Computed values

Formula  System  Method  Remark  ¹⁷O quadrupole coupling constant (C_Q) [MHz]
amorphous In-Ga-Zn oxide (In:Ga:Zn = 2:1:1)  O atom (bonded to 3 In and 1 Zn; 3.15 Å from the defect) at an O vacancy with one H 2.6 Å away (charge -1; as H on metal; the missing O was bonded to 2 In and 2 Zn; the metals nearest to the vacant site are Zn at 1.6 Å, In at 1.9 Å, In at 2.1 Å, Zn at 2.5 Å and Zn at 3.5 Å)  LAK on r²SCAN geometries  such values missed their lab check; a learned potential made the glass; metals trap two of the electrons, and in HSE06 such forms are almost never as stable as charge +1  1.41